{"formula": "orthorhombic K2Zn3SiAs4", "sg": "C222", "case": "temperature: 300, grain: 50, mass of: Zn, mass: 16.0", "xc": "Boltzmann equation in r²SCAN, with Zn's mass set to 16", "mean LTC at 300 K and 50 nm grain size from BTE calculations with the r2SCAN meta-GGA after changing one element's atomic mass [W/(m K)]": 1.49}